Computed values

At the r2SCAN+D3(BJ) level, C12H8N2O4 in P-1 (external pressure of 1 GPa) shows a computed E_gap of 2.50 eV.
At the M06-SX level, LuBiO3 (lutetium bismuth oxide) in R3c shows a computed E_gap of 4.77 eV.
According to HSE12s, Sb7AlN4P4 in P3m1 (remark: doubtful: the gap is so narrow that the bands may be crossed or inverted) has a computed E_gap of 0.13 eV.
According to PBEsol, Mo3Pt3Co2 in Pmm2 (+3% shear strain between [001] and [100]) has a computed E_gap of 0.00 eV.
At the LDA level, the In-Nb-Pt compound InNbPt2 in P4/mmm shows a computed E_gap of 0.00 eV.
According to PBEsol, AgCuCdSiTe4 in I-4 (-0.8% biaxial strain in the (001) plane) has a computed E_gap of 0.27 eV.
According to rSCAN, KAuS2 (potassium gold sulfide) in Cmcm has a computed E_gap of 1.09 eV.
At the HSE06 level, Sn3Cd3Se5Te in P3m1 shows a computed E_gap of 0.00 eV.